Computed values

compound & symmetry & system & theory & remark & result \\
\hline
tetragonal SnO & - & Ti interstitial (Tiᵢ) & DD-RSH-CAM & an unsure finite-size correction; a lower state may be missing; less sure for a partly filled d or f shell; the host's gap may be too wide; this method missed its lab check & charge-state transition level (+2/+1) referenced to the VBM 0.33 eV; charge-state transition level (+2/+1) under the CBM 0.17 eV \\
GeSi3 & P-4m2 & Re on Si's site, an ordered alloy, on the 1c site with 4 Si neighbours at a mean 2.36 Å & DD-RSH-CAM & spin-orbit coupling matters here, and is left out; less sure for a partly filled d or f shell; this method missed its lab check & charge-state transition level (0/−1) referenced to the VBM 0.30 eV; charge-state transition level (0/−1) under the CBM 0.59 eV \\